DFT results

PtAlGa (F-43m) | r2SCAN (remark: doubtful) | density of states within about 0.4 eV of the Fermi energy 0.315 states/eV per atom
monoclinic Ag$_2$CO$_3$(0 0 1) surface, 4.9 Å thick film | LDA | IP 6.0 eV
TiMoSi$_2$(1 0 0) surface (Pmn2$_1$), 7.9 Å thick film | PBE | density of states within about 0.2 eV of the Fermi energy 0.732 states/eV per atom
In$_6$P$_3$SbAs$_2$(10-10) surface (P31m), 19.2 Å thick film | HSE06+D3(BJ)-ATM | calculated direct gap E$_g$,dir 1.203 eV
Ag2Ni2Cd3Sn3 (Pm) | MACE-MPA-0 (machine-learned potential) | formation enthalpy 0.0 eV/atom
WTiGe$_2$ (Pmm2) | r2SCAN | density of states within about 0.4 eV of the Fermi energy 0.422 states/eV per atom
Fe$_2$O$_3$ (R-3c) | PBEsol | density of states within about 0.2 eV of the Fermi energy 0.791 states/eV per atom | spin polarisation of the electronic states near the Fermi level -98.54 % | largest local spin magnetic moment μ$_{spin}$ 0.939 Bohr magnetons [experiment: Fe2O3 (α, R-3c): ordered moment 4.9 μB (for Fe, 4.2 K)]
SnSi7C8 (Pm) | PBE | formation enthalpy -0.1 eV/atom